FeCo<sub>7</sub>Pt<sub>8</sub> (C2/m), Pd<sub>Pt</sub> (site 4 of 4), site fraction 1/24
functional: GAM
electronic DOS in a window of about ±0.4 eV centered on the Fermi energy: 1.062 states/eV per atom
spin polarisation near the Fermi level: -70.70 %
net μ<sub>spin</sub> per cell: 61.64 μB
largest on-site spin moment: 3.164 μB

In<sub>4</sub>NAs<sub>3</sub> (Amm2), P<sub>As</sub> (site 1 of 2), site fraction 1/12
functional: GGA-PBEsol
electronic DOS in a window of about ±0.4 eV centered on the Fermi energy: 0.186 states/eV per atom

Ca<sub>3</sub>CuN<sub>2</sub>O (P4/mmm)
functional: r²SCAN+rVV10
electronic DOS in a window of about ±0.4 eV centered on the Fermi energy: 0.446 states/eV per atom

RhGa4Al (I4/mcm), Si substituting for Al, 1 in 4
functional: r²SCAN
remark: doubtful
electronic DOS in a window of about ±0.4 eV centered on the Fermi energy: 0.305 states/eV per atom

Ni3Si (Pm-3m)
functional: HSE03
electronic DOS in a window of about ±0.4 eV centered on the Fermi energy: 0.453 states/eV per atom

ZnIn<sub>5</sub>Te<sub>8</sub> (C2), Zn<sub>i</sub><sup>0</sup>, 28-atom host supercell
functional: GGA-PBEsol
remark: doubtful: a reported test of magnetic order or of stability may not show what is said of it
electronic DOS in a window of about ±0.4 eV centered on the Fermi energy: 0.160 states/eV per atom

TaMn<sub>2</sub>S<sub>6</sub> (C2/m)
functional: r²SCAN
electronic DOS in a window of about ±0.4 eV centered on the Fermi energy: 0.418 states/eV per atom
spin polarisation near the Fermi level: -23.36 %
largest on-site spin moment: 2.841 μB

NaHfZr2O6 (Cm)
functional: r²SCAN
electronic DOS in a window of about ±0.4 eV centered on the Fermi energy: 0.311 states/eV per atom

Ti<sub>5</sub>NbAl<sub>6</sub> (Immm)
functional: TM
electronic DOS in a window of about ±0.4 eV centered on the Fermi energy: 0.783 states/eV per atom

Nb<sub>6</sub>PtAg (Pm-3)
functional: r²SCAN+rVV10
electronic DOS in a window of about ±0.4 eV centered on the Fermi energy: 1.010 states/eV per atom

Pd<sub>6</sub>ZnIn<sub>5</sub> (C2/m), Li<sub>Pd</sub> (next to 7 In, 6 Pd and 1 Zn), site fraction 1/12
functional: HISS
electronic DOS in a window of about ±0.4 eV centered on the Fermi energy: 0.240 states/eV per atom

D022 TaAl3 (I4/mmm), Li substituting for Ta, 1 in 9
functional: HSE
electronic DOS in a window of about ±0.4 eV centered on the Fermi energy: 0.149 states/eV per atom